Calculated properties

## CaYPd<sub>2</sub> [P4/mmm, no. 123]
r²SCAN results
average Bader volume of Ca: 13.1 Å³
average Bader volume of Y: 15.9 Å³
average Bader volume of Pd: 28.1 Å³

## Ba<sub>3</sub>Ni<sub>4</sub>Ga<sub>4</sub> [I-43m, no. 217]
r²SCAN results
average Bader volume of Ba: 25.7 Å³
average Bader volume of Ni: 16.4 Å³
average Bader volume of Ga: 22.0 Å³

## VIr<sub>2</sub>Al<sub>8</sub> [Immm, no. 71]
r²SCAN results
average Bader volume of V: 15.3 Å³
average Bader volume of Ir: 37.3 Å³
average Bader volume of Al: 9.3 Å³

## CsRbGeO2S [C2/m]
r²SCAN results
average Bader volume of Cs: 36.9 Å³
average Bader volume of Rb: 27.6 Å³
average Bader volume of Ge: 10.2 Å³
average Bader volume of O: 19.1 Å³
average Bader volume of S: 35.9 Å³

## Mg4SnGe [R-3m]
r²SCAN results
average Bader volume of Mg: 7.7 Å³
average Bader volume of Sn: 58.1 Å³
average Bader volume of Ge: 52.7 Å³

## Sc4Pt2Cu3 [P-3m1]
r²SCAN results
average Bader volume of Sc: 11.0 Å³
average Bader volume of Pt: 28.0 Å³
average Bader volume of Cu: 18.0 Å³

## SrCoPoO<sub>5</sub> [C2/c, no. 15]
r2SCAN+U results
average Bader volume of Sr: 17.5 Å³
average Bader volume of Co: 11.5 Å³
average Bader volume of Po: 12.1 Å³
average Bader volume of O: 15.5 Å³

## TiIr [Amm2, no. 38]
r²SCAN results
average Bader volume of Ti: 9.0 Å³
average Bader volume of Ir: 20.9 Å³

## K<sub>2</sub>Li<sub>2</sub>TiS<sub>4</sub> [P4<sub>2</sub>/mcm, no. 132]
r²SCAN results
average Bader volume of K: 22.9 Å³
average Bader volume of Li: 3.5 Å³
average Bader volume of Ti: 9.9 Å³
average Bader volume of S: 38.6 Å³

## IrPtZnGa [F-43m, no. 216]
r²SCAN results
average Bader volume of Ir: 18.3 Å³
average Bader volume of Pt: 18.0 Å³
average Bader volume of Zn: 9.6 Å³
average Bader volume of Ga: 10.1 Å³

## C<sub>5</sub>H<sub>16</sub>N<sub>2</sub>O<sub>10</sub>Te<sub>2</sub>V<sub>2</sub> [P-1, no. 2]
r2SCAN+U+rVV10 results
average Bader volume of N: 12.7 Å³
average Bader volume of H: 5.2 Å³
average Bader volume of V: 7.5 Å³
average Bader volume of C: 8.3 Å³
average Bader volume of O: 16.4 Å³
average Bader volume of Te: 17.1 Å³

## LaCo2Si4 [Pnma]
r²SCAN results
average Bader volume of La: 20.3 Å³
average Bader volume of Co: 13.7 Å³
average Bader volume of Si: 14.2 Å³

## C<sub>17</sub>H<sub>15</sub>ClO<sub>2</sub>S [P-1, no. 2]
r2SCAN+rVV10 results
average Bader volume of C: 10.2 Å³
average Bader volume of H: 6.7 Å³
average Bader volume of O: 16.5 Å³
average Bader volume of S: 15.5 Å³
average Bader volume of Cl: 31.3 Å³

## Sr<sub>3</sub>Ag<sub>4</sub>Sb<sub>4</sub> [Immm, no. 71]
r2SCAN+rVV10 results
average Bader volume of Sr: 19.8 Å³
average Bader volume of Ag: 22.3 Å³
average Bader volume of Sb: 34.2 Å³

## Tl<sub>2</sub>IrF<sub>6</sub> [P-3m1, no. 164]
r²SCAN results
average Bader volume of Tl: 26.6 Å³
average Bader volume of Ir: 12.0 Å³
average Bader volume of F: 13.7 Å³

## Y<sub>3</sub>Au<sub>7</sub>Ga<sub>4</sub> [C2/m, no. 12]
r²SCAN results
average Bader volume of Y: 15.7 Å³
average Bader volume of Au: 23.5 Å³
average Bader volume of Ga: 15.1 Å³

## Ca<sub>3</sub>AuSn<sub>3</sub>Bi<sub>2</sub> [P-62m, no. 189]
r2SCAN+rVV10 results
average Bader volume of Ca: 15.6 Å³
average Bader volume of Au: 27.1 Å³
average Bader volume of Sn: 31.3 Å³
average Bader volume of Bi: 42.9 Å³

## K<sub>4</sub>InI<sub>5</sub> [R-3m, no. 166]
r2SCAN+rVV10 results
average Bader volume of K: 22.9 Å³
average Bader volume of In: 33.2 Å³
average Bader volume of I: 60.5 Å³

## LaRhIn4 [Cmcm]
r²SCAN results
average Bader volume of La: 24.1 Å³
average Bader volume of Rh: 22.0 Å³
average Bader volume of In: 24.1 Å³

## C<sub>26</sub>H<sub>20</sub>N<sub>4</sub>O<sub>18</sub>Tb<sub>2</sub> [P-1, no. 2]
r2SCAN+rVV10 results
average Bader volume of N: 9.3 Å³
average Bader volume of H: 4.8 Å³
average Bader volume of Tb: 13.3 Å³
average Bader volume of C: 9.1 Å³
average Bader volume of O: 15.5 Å³

## Sr<sub>3</sub>YRhO<sub>6</sub> [R-3c, no. 167]
r²SCAN results
average Bader volume of Sr: 16.2 Å³
average Bader volume of Y: 12.9 Å³
average Bader volume of Rh: 11.5 Å³
average Bader volume of O: 13.9 Å³

## C6H7NO3S [Pca21]
r2SCAN+rVV10 results
average Bader volume of C: 11.6 Å³
average Bader volume of H: 4.5 Å³
average Bader volume of O: 17.2 Å³
average Bader volume of N: 13.0 Å³
average Bader volume of S: 5.2 Å³

## Na<sub>3</sub>Ce<sub>2</sub>ThS<sub>6</sub> [C2/m, no. 12]
r²SCAN results
average Bader volume of Na: 9.6 Å³
average Bader volume of Ce: 21.1 Å³
average Bader volume of Th: 21.4 Å³
average Bader volume of S: 33.9 Å³

## Mn<sub>8</sub>O<sub>13</sub>F<sub>3</sub> [P1, no. 1]
r2SCAN+U results
average Bader volume of Mn: 7.1 Å³
average Bader volume of O: 11.3 Å³
average Bader volume of F: 10.7 Å³